First-principles data

PdCs2H4 [P4_2/mnm, No. 136] was studied in SCAN (remark: doubtful), where its harmonic average of the effective mass of holes over crystal directions equals 8.402 m0.
Within optB88-vdW, Ga4IrCa [Pmma, No. 51] is found to have a DOS within ~0.4 eV of EF of 0.267 states/eV per atom.
Sn substituting for C (next to 1 Si and 3 W) in WSi2C3 [P3m1] (16.7% Sn) was studied in r2SCAN meta-GGA, where its lattice constant a equals 3.077 Å, its c equals 9.129 Å, its ⟨dNN⟩ (dopant site, 4-fold coordination) equals 2.858 Å and its relative change in mean atomic volume equals 11.44 %.
YC3O6H3 [R3m] was studied in HSE06 hybrid DFT, where its lattice constant a equals 10.38 Å and its c equals 3.965 Å.
LaYNi4Ga2 [P-6m2] was studied in r²SCAN+rVV10, where its DOS within ~0.4 eV of EF equals 0.602 states/eV per atom.
A neutral Mg_{Pd} center (5-fold site) in Pd3MgSr2Ge4 [P-4m2, No. 115] (30-atom host supercell, chemical potentials taken from the elemental phases) was studied in MACE-MPA-0 (machine-learned potential), where its E_form equals 1.0 eV.
Ir3Sc4(0001) [R-3m, No. 166] (slab thickness = 14.6 Å) was studied in r2SCAN meta-GGA, where its workfunction equals 2.9 eV.
Within DFT-LDA, BaLi2SiTe4(100) [I-42m, No. 121] (slab thickness = 15.0 Å) (remark: doubtful: it includes the strain energy of another functional's geometry) is found to have an E_surf of 0.4 J/m2.
Within SOGGA, a neutral Vac_{Te} center in a sheet of PtTeCl2 (cell size N_atoms = 32) (remark: doubtful) is found to have an EA of 5.0 eV.
Within r2SCAN meta-GGA, PbCdO3(0001) [R-3, No. 148] (slab thickness = 10.0 Å) is found to have an EA of 5.7 eV.
ordered In0.5Ga0.5AlO3 [C2/c, No. 15] was studied in rev-vdW-DF2, where its calculated direct gap Eg,dir equals 1.911 eV.
Within DFT (PBEsol), an Au_{Mg} center in wolframite-type WMgO4 (1 in every 4 substituted) is found to have an energy of substitution of 7.6 eV.